First-principles data

At the MACE-MPA-0 (machine-learned potential) level, Cl substituting for O in rutile SnO2 (P42/mnm) (under -0.8% of biaxial strain in the (001) plane, 1 in 16) shows a substitution energy of 3.9 eV. According to PET-OMat-S (machine-learned potential), Zn substituting for Mg (site 1 of 4) in LiMg7 (P-6m2) (1 in 28) has a substitution energy of 0.0 eV. According to DFT (PBE), platinum at the gold position (PtAu) in LaAuAl3 (I4mm, tetragonal) (1/5 substitution) has a substitution energy of -1.0 eV. At the SevenNet-l3i5+D3(BJ) (machine-learned potential) level, zinc at the aluminum position (ZnAl) in InAlO3 (R32, rhombohedral) (1/8 substitution) shows a substitution energy of 4.8 eV.